Computed values

According to DFT (PBEsol), the (0 1 0) surface of Al₂Sc₃N₅ in Immm, #71 (t_film = 8.9 Å) has a CBM depth below vacuum of 3.3 eV. According to AM05, CoNiSi2 in P21 has a D(E) averaged from about 0.2 eV below to about 0.2 eV above EF of 0.403 states/eV per atom. At the PW91 level, Si₆CN₇ in P3, #143 (distant pair) (remark: doubtful: the moment doesn't fit the electron count, so bands are partly filled on this k-mesh) shows a net μ_spin per cell of 1.5 Bohr magnetons and a largest local magnetic moment (spin contribution) of 0.585 Bohr magnetons. At the r2SCAN+SOC level, the (1 1 0) surface of InScN₂ in P4/mmm, #123 (t_film = 11.5 Å) shows an E_vac − E_VBM of 3.9 eV. At the r2SCAN meta-GGA level, the (10-10) surface of Re₂Hf in P6₃/mmc, #194 (t_film = 4.5 Å) (remark: doubtful: it includes the strain energy of another functional's geometry) shows an E_surf of 3.2 J/m². According to DFT-LDA, the (0 0 1) surface of cobalt metal in Fm-3m, #225 (t_film = 15.6 Å) has a net spin moment of 1.6 μB per atom. At the r2SCAN+rVV10 level, GaAlNb₆ in Pm-3, #200 shows a D(E) averaged from about 0.4 eV below to about 0.4 eV above EF of 1.166 states/eV per atom. According to r2SCAN meta-GGA, PtZrSi₂ in Pmn2₁, #31 has a D(E) averaged from about 0.4 eV below to about 0.4 eV above EF of 0.307 states/eV per atom.